Computed values

Formula  Space group  System  Method  Remark  Result
Si₂H₆ adsorbed on the Cl-precovered (6.9 nm⁻²), Ni/Si-terminated NiSi(111) surface  -  1.16 nm² of surface per periodic cell  r2SCAN+rVV10//rev-vdW-DF2  the same calculation in rev-vdW-DF2 missed its lab check on clean surfaces; an adsorbed state may be short-lived; it binds differently on the clean surface  change in adsorption energy relative to the clean surface (positive = weaker binding) 0.07 eV
amorphous indium gallium zinc oxide with an atomic ratio of In:Ga:Zn = 1:1:2  -  O atom (of a hydroxyl; neighbours Zn at 2.08 Å (which has 4 O), Zn at 2.11 Å (4 O), In at 2.13 Å (5 O); H at 0.988 Å; 0.99 Å from the defect) at interstitial H (charge +1; as a hydroxyl; nearest metals Zn at 2.4 Å, Zn at 2.6 Å, Ga at 2.6 Å, In at 2.8 Å and Ga at 2.8 Å)  DFT-r2SCAN  not checked against measurements; a learned potential made the glass; without the cell's charged background, about 0.2 eV higher per unit of positive charge; with the core hole its sign may differ  initial-state oxygen 1s core-electron binding energy minus its mean value in the film without defects 1.12 eV; ΔEB(O 1s, initial state) with respect to the same site in the defect-free cell 1.77 eV
interstitial oxygen near the interface between amorphous HfO₂ and the underlying amorphous SiO₂  -  4.0 Å deep in the amorphous SiO₂ measured from interface #1, number of bonds: 2 to O for charge +2 e, 3 to Hf for charge -2 e  DFT-r2SCAN  one site in one model; a metastable level in HSE06; the defect moves or rebonds away from this site; not converged with the cell's size; its depth differs with its charge; the same calculation in HSE06 missed its lab check  trap energy ET − EV for the -1/-2 transition, with respect to the a-HfO₂ valence band 0.47 eV
initially bare Au(100), after adsorbing 17.8 Cl per nm²  -  reaction HCl(g) → Cl(surface) + 1/2 H2(g), 1.34 nm² cell  r2SCAN+rVV10  this method missed its lab check; a lower structure may exist; a rebuilt layer, which a real surface needn't reach  mean energy of reaction for building up this coverage from zero 0.14 eV
cubic InAs (indium(III) arsenide)  F4̄3m  constant hydrostatic P = 4 GPa, tension ∥ [100], other σij relaxed, σ and ε referenced to the state under P alone  DFT-r2SCAN  past the first instability in r2SCAN  transverse strain along [010] at 22.5% tensile strain -6.7 %; transverse strain along [010] at 25% tensile strain -7.3 %; transverse strain along [010] at 27.5% tensile strain -8.0 %; transverse strain along [010] at 30% tensile strain -8.9 %; transverse strain along [010] at 32.5% tensile strain -9.8 %; transverse strain along [010] at 35% tensile strain -11.2 %
hydroxylated monoclinic HfO₂(1̄11) with terminal and bridging OH densities of 2.3 and 2.3 nm⁻² respectively  -  band of the antisymmetric Si-Cl stretch of Cl bonded to Hf and Si (mixed with the antisymmetric Hf-O stretch of O bonded to three Hf and Si; antisymmetric Hf-O stretch of OH bonded to two Hf; one mode per cell) at the reacting site after the step O-H* + SiCl4 → O-SiCl3* + HCl, cell covering 1.3 square nanometres  r2SCAN+rVV10  not checked against measurements; the product may have lower forms; less sure, as it couples to atoms that were held  IR intensity per cell from the dynamic dipole normal to the surface 0.1 km/mol
rutile stannic oxide  P4₂/mnm  Al_Sn center, total spin moment of 1 μB in the 0 charge state and 0 μB in the -1 charge state  HSE06 + one-dimensional multiphonon theory  the carrier changes its orbital on the way; from an extrapolated curve; near or past the s-wave limit, so it only shows fast capture; such values missed their lab check badly, and real capture can be far faster  σp (direct multiphonon, 300 K, q = -1) 1.4e-12 cm²; σp (direct multiphonon, 150 K, q = -1) 2.7e-12 cm²; σp (direct multiphonon, 450 K, q = -1) 9e-13 cm²; direct multiphonon rate coefficient for hole capture at T = 300 K into the defect with initial charge q = -1 1.3e-05 cm³/s; Ea of the hole-capture cross-section σp(T) around 300 K (initial charge state q = -1) -0.03 eV
amorphous indium gallium zinc oxide with an atomic ratio of In:Ga:Zn = 1:3:6  -  Zn atom (bonded to 5 O; 3.71 Å from the defect) at interstitial H (charge -1; as H on metal; nearest metals In at 1.8 Å, Zn at 1.9 Å, Zn at 2.5 Å, Zn at 3.0 Å and Zn at 3.0 Å)  DFT-r2SCAN  such values missed their lab check; a learned potential made the glass; usually not the lowest form at this charge  C_Q(⁶⁷Zn) 9.5 MHz; asymmetry ηQ of the quadrupole coupling tensor 0.84
gaseous MoO2Cl2(NHMe2)  -  name: dichloro(dimethylamine)dioxomolybdenum  G0W0@ωB97X-D3(BJ)//ωB97X-D3(BJ)  not checked against measurements  ionisation energy of occupied level 19, counted from the highest, degenerate levels grouped 24.1 eV; ionisation energy of occupied level 20, counted from the highest, degenerate levels grouped 24.4 eV; ionisation energy of occupied level 21, counted from the highest, degenerate levels grouped 28.3 eV; ionisation energy of occupied level 22, counted from the highest, degenerate levels grouped 30.0 eV
the reaction CHCHCH* + O* → CHCHC* + OH* on Rh(100)  -  -  harmonic transition-state theory on rev-vdW-DF2  this method missed its lab check on barriers  log10 of the forward rate constant in site⁻¹ s⁻¹ at 200 °C and unit coverages 5.1; log10 of the forward rate constant in site⁻¹ s⁻¹ at 300 °C and unit coverages 6.4; log10 of the forward rate constant in site⁻¹ s⁻¹ at 400 °C and unit coverages 7.3; log10 of the site-normalized backward rate constant in s⁻¹ at unit coverages, 300 °C 8.5
wurtzite GaN with 33.3% Nd on the cation sublattice  -  fully relaxed, single Ga₃₂Nd₁₆N₄₈ SQS, single domain  r2SCAN+rVV10  not checked against measurements  elastic stiffness C11 199 GPa; elastic stiffness C12 112 GPa; elastic stiffness C13 110 GPa; elastic stiffness C33 225 GPa; elastic stiffness C44 45 GPa
Br-for-H exchanged 4H-SiC(0001̄) (3.1 per nm²) starting from one H on every top C  -  reaction H(surface) + HBr(g) → Br(surface) + H2(g), simulation cell with a 0.98 nm² cross-section parallel to the surface  HSE06//r2SCAN+rVV10  r2SCAN+rVV10 missed its lab check on metals; on the hexagonally stacked one of this polytype's two terraces  mean energy of reaction for building up this coverage from zero 0.81 eV; mean energy change of the reaction on going from 1.0 nm⁻² to this coverage 0.84 eV